[HSE06] Ga on Al's site near the interface of amorphous Al2O3 on amorphous InGa3Zn2O8, 2.0 Å into the amorphous Al2O3 from interface 2, at a site bonded to 4 O (remark: one site in one model; this method missed its lab check): isotropic O-17 hyperfine coupling of the atom with the most spin (charge state +1) = -46.5 MHz